{"compound": "Ag3CuSc4", "space_group": "Im-3m", "method": "GGA-PBE", "E_form [eV per atom]": -0.27}